First-principles data

Gd2HfS5 in Pnma, No. 62 | HSE | calculated E_gap: 2.0 eV
LiHfON in P4/mmm, No. 123 | r²SCAN | calculated E_gap: 0.2 eV